{"compound": "Cd5Se4Te", "space_group": "C2/m, monoclinic", "method": "PET-OMAD-S (machine-learned potential)", "volume [Å³ per atom]": 23.3}
{"compound": "Be4TeO3", "space_group": "P-43m, cubic", "method": "MACE-MPA-0 (machine-learned potential)", "volume [Å³ per atom]": 10.1}
{"compound": "GeAlSbSe", "space_group": "P3m1", "method": "r2SCAN+D3(BJ)", "volume [Å³ per atom]": 27.5}
{"compound": "HfScAu8Zn2", "space_group": "P-1", "method": "optPBE-vdW", "volume [Å³ per atom]": 18.2}
{"compound": "LaSH", "space_group": "P-6m2, hexagonal", "method": "SG4", "volume [Å³ per atom]": 17.5}
{"compound": "MgZn2S2Se", "space_group": "Imm2, orthorhombic", "method": "PET-OMat-S (machine-learned potential)", "volume [Å³ per atom]": 22.3}
{"compound": "MgAgCl3", "space_group": "P-31m, trigonal", "system": "+2.4% biaxial strain parallel to (11-20)", "method": "DFT (PBEsol)", "volume [Å³ per atom]": 23.3}
{"compound": "Ta5Ru", "space_group": "C2/m, monoclinic", "method": "BEEF-vdW", "volume [Å³ per atom]": 17.5}
{"compound": "VReS3Te", "space_group": "P3m1, trigonal", "method": "r2SCAN+D3(BJ)-ATM", "volume [Å³ per atom]": 18.5}
{"compound": "Pt3Cu2", "space_group": "R-3m, rhombohedral", "system": "8 GPa", "method": "HSE06 hybrid DFT", "volume [Å³ per atom]": 13.6}
{"compound": "MgZnSSe", "space_group": "R3m", "system": "at 1.5 GPa", "method": "MACE-MPA-0 (machine-learned potential)", "volume [Å³ per atom]": 23.0}
{"compound": "TiZrCrRu", "space_group": "P4mm, tetragonal", "method": "OFR2", "volume [Å³ per atom]": 15.6}